Computed values

Ba2SnTiO6 (space group Amm2) (-1% biaxial strain in the (001) plane) was studied in rigid-ion Morse (force field) (remark: doubtful), where its energy difference ΔE with respect to the unstrained lattice equals 2.797 meV/atom and its direction-averaged in-plane stress σ_ip (positive for tension) equals -3.391 GPa.

rocksalt PbTe (-2% biaxial strain in the (001) plane) was studied in LDA, where its energy difference ΔE with respect to the unstrained lattice equals 12.38 meV/atom and its direction-averaged in-plane stress σ_ip (positive for tension) equals -3.268 GPa.

orthorhombic VTa₂NbO₈ (space group No. 65) (-3% biaxial strain in the (010) plane) was studied in CHGNet 0.3.0 (machine-learned potential), where its energy difference ΔE with respect to the unstrained lattice equals 30.15 meV/atom and its direction-averaged in-plane stress σ_ip (positive for tension) equals -14.71 GPa.

monoclinic ordered Cd₀.₅Zn₀.₅O (space group No. 8) (+2% biaxial strain in the (001) plane, other dimensions held) was studied in PBEsol, where its energy difference ΔE with respect to the unstrained lattice equals 7.792 meV/atom and its direction-averaged in-plane stress σ_ip (positive for tension) equals 4.577 GPa.

Within rigid-ion Morse (force field), rhombohedral Al₂O₃ (space group No. 148) (-0.8% biaxial strain in the (0001) plane) is found to have an energy difference ΔE with respect to the unstrained lattice of 2.213 meV/atom and a direction-averaged in-plane stress σ_ip (positive for tension) of -5.200 GPa.

Within PBEsol, monoclinic ordered Hf₀.₅Zr₀.₂₅Ti₀.₂₅O₂ (space group No. 3) (-2% biaxial strain in the (001) plane) (remark: doubtful) is found to have an energy difference ΔE with respect to the unstrained lattice of 9.332 meV/atom.

A nanosheet of TiSe₂ (+2% biaxial strain in its plane) was studied in PBEsol, where its energy difference ΔE with respect to the unstrained lattice equals 6.118 meV/atom and its mean normal membrane stress (tension positive) equals 1.389 N/m.

Within PBE, SnSi4Ge5 (space group R3m) (+2% biaxial strain in the (11-20) plane, other dimensions held) is found to have an energy difference ΔE with respect to the unstrained lattice of 8.723 meV/atom and a direction-averaged in-plane stress σ_ip (positive for tension) of 2.927 GPa.

Within PET-OMAD-S+D3(BJ) (machine-learned potential), rhombohedral ordered In₀.₄Ga₀.₂Al₀.₄N (space group No. 160) (+1.2% biaxial strain in the (0001) plane) is found to have an energy difference ΔE with respect to the unstrained lattice of 3.743 meV/atom and a direction-averaged in-plane stress σ_ip (positive for tension) of 3.964 GPa.

tetragonal ordered SnSe₀.₅Te₀.₅ (space group No. 123) (+1.5% biaxial strain in the (100) plane) was studied in PBEsol, where its energy difference ΔE with respect to the unstrained lattice equals 3.846 meV/atom and its direction-averaged in-plane stress σ_ip (positive for tension) equals 1.411 GPa.

Within PBEsol, K2GeF6 (space group P-3m1) (-1.5% uniaxial strain along [0001]) is found to have an energy difference ΔE with respect to the unstrained lattice of 0.766 meV/atom and a uniaxial stress (tension positive) of -0.677 GPa.

HfTiSiGe (space group Pm) (-1% biaxial strain in the (001) plane) was studied in MACE-MPA-0 (machine-learned potential), where its energy difference ΔE with respect to the unstrained lattice equals 2.682 meV/atom and its direction-averaged in-plane stress σ_ip (positive for tension) equals -2.601 GPa.

Within LDA, rhombohedral CdCl₂ (space group No. 166) (-1% biaxial strain in the (0001) plane) is found to have an energy difference ΔE with respect to the unstrained lattice of 1.035 meV/atom and a direction-averaged in-plane stress σ_ip (positive for tension) of -0.714 GPa.

Within rigid-ion Morse (force field), rhombohedral ordered Mg₀.₆₂₅Zn₀.₃₇₅O (space group No. 160) (+1% biaxial strain in the (0001) plane, other dimensions held) is found to have an energy difference ΔE with respect to the unstrained lattice of 2.376 meV/atom and a direction-averaged in-plane stress σ_ip (positive for tension) of 3.955 GPa.

A nanosheet of Hf₂TiS₆ (-0.5% biaxial strain in its plane) was studied in PET-MAD-S 1.6 (machine-learned potential), where its energy difference ΔE with respect to the unstrained lattice equals 0.505 meV/atom and its mean normal membrane stress (tension positive) equals -0.445 N/m.

Within PET-MAD-S 1.6+D3(BJ) (machine-learned potential), Mo4S7Se (space group Pm) (-4.5% biaxial strain in the (001) plane) is found to have an energy difference ΔE with respect to the unstrained lattice of 65.51 meV/atom and a direction-averaged in-plane stress σ_ip (positive for tension) of -13.44 GPa.

Within rev-vdW-DF2, rhombohedral GaBAsP (space group No. 160) (+1.5% uniaxial strain along [1-100], other dimensions held) is found to have an energy difference ΔE with respect to the unstrained lattice of 2.231 meV/atom and a uniaxial stress (tension positive) of 2.776 GPa.

Within rigid-ion Morse (force field), perovskite BaSnO₃ (+1.5% biaxial strain in the (111) plane) is found to have an energy difference ΔE with respect to the unstrained lattice of 6.047 meV/atom and a direction-averaged in-plane stress σ_ip (positive for tension) of 4.496 GPa.

Within PBE, a nanosheet of WTiMoS₆ (+0.5% uniaxial strain in its plane, at right angles to a shortest lattice vector) is found to have an energy difference ΔE with respect to the unstrained lattice of 0.226 meV/atom and a uniaxial stress (tension positive) of 0.546 N/m.

Within MACE-MPA-0 (machine-learned potential), rhombohedral LiPrTl₂ (space group No. 166) (-2.4% biaxial strain in the (10-10) plane) is found to have an energy difference ΔE with respect to the unstrained lattice of 4.646 meV/atom and a direction-averaged in-plane stress σ_ip (positive for tension) of -1.058 GPa.

NaSr2LaTi4O12 (space group P-42m) (+0.8% biaxial strain in the (001) plane) was studied in PET-OMat-S (machine-learned potential), where its energy difference ΔE with respect to the unstrained lattice equals 1.392 meV/atom and its direction-averaged in-plane stress σ_ip (positive for tension) equals 2.294 GPa.

gamma-P₃N₅ (-2.4% biaxial strain in the (001) plane) was studied in PET-OMat-S+D3(BJ) (machine-learned potential), where its energy difference ΔE with respect to the unstrained lattice equals 19.55 meV/atom and its direction-averaged in-plane stress σ_ip (positive for tension) equals -14.78 GPa.

SnTiS2Se2 (space group P3m1) (-0.5% biaxial strain in the (0001) plane) was studied in LDA, where its energy difference ΔE with respect to the unstrained lattice equals 0.649 meV/atom and its direction-averaged in-plane stress σ_ip (positive for tension) equals -0.733 GPa.

Within PET-OMat-S (machine-learned potential), hexagonal TiMoN₂ (space group No. 174) (-1.5% uniaxial strain along [1-100]) is found to have an energy difference ΔE with respect to the unstrained lattice of 2.312 meV/atom and a uniaxial stress (tension positive) of -4.825 GPa.

orthorhombic CrVO₄ (space group No. 65) (-1% uniaxial strain along [001]) was studied in SevenNet-l3i5 (machine-learned potential), where its energy difference ΔE with respect to the unstrained lattice equals 0.827 meV/atom and its uniaxial stress (tension positive) equals -2.610 GPa.

Within PET-OMat-S (machine-learned potential), rutile TaO₂ (space group No. 136) (+2.25% shear strain between [001] and [100]) is found to have an energy difference ΔE with respect to the unstrained lattice of 1.795 meV/atom and a shear stress σ_s of 2.101 GPa.

Within r2SCAN, orthorhombic ordered Sn₀.₅Ge₀.₅O₂ (space group No. 65) (-1.2% uniaxial strain along [010]) is found to have an energy difference ΔE with respect to the unstrained lattice of 2.426 meV/atom and a uniaxial stress (tension positive) of -5.607 GPa.

Within PET-OMAD-S (machine-learned potential), orthorhombic LaZn₂ (space group No. 74) (+0.8% biaxial strain in the (001) plane) (remark: doubtful: it relaxed to a cell whose proportions differ from the given one's by over 8%) is found to have an energy difference ΔE with respect to the unstrained lattice of 0.887 meV/atom and a direction-averaged in-plane stress σ_ip (positive for tension) of 0.867 GPa.

orthorhombic ordered WGe₀.₅Si₁.₅ (space group No. 38) (+1% uniaxial strain along [100]) was studied in MACE-MPA-0 (machine-learned potential), where its energy difference ΔE with respect to the unstrained lattice equals 2.206 meV/atom and its uniaxial stress (tension positive) equals 5.061 GPa.

Within PBE+D3(BJ), hexagonal MoSSe (space group No. 187) (-1.6% uniaxial strain along [1-100]) is found to have an energy difference ΔE with respect to the unstrained lattice of 3.122 meV/atom and a uniaxial stress (tension positive) of -3.288 GPa.

Within PBEsol, a nanosheet of ordered PdTe₀.₅Se₀.₅S (+1% biaxial strain in its plane) (remark: doubtful: it includes the strain energy of another functional's geometry) is found to have an energy difference ΔE with respect to the unstrained lattice of 6.591 meV/atom.

Within PBEsol, monoclinic Bi₂AuCuS₄ (space group No. 6) (-0.75% biaxial strain in the (001) plane) is found to have an energy difference ΔE with respect to the unstrained lattice of 0.899 meV/atom and a direction-averaged in-plane stress σ_ip (positive for tension) of -0.803 GPa.